With PBEsol, we obtain for rhombohedral K2FCl (No. 166) an elastic modulus C33 of 38.11 GPa, an elastic modulus C44 of 17.43 GPa, a Hill-averaged Poisson ratio of 0.277, an isotropic aggregate V_P of 4.214 km s⁻¹, a shear sound speed (polycrystalline) of 2.342 km s⁻¹ and a Debye temperature (elastic) of 269.1 K.
With EV93, we obtain for LuZrTaO6 (P42nm) an orientationally averaged effective hole mass (harmonic average) of 2.980 m0.